formula  symmetry  theory  elastic Debye temperature [K]
Ge7Si  Pmn21  PET-OMAD-S (machine-learned potential)  346.0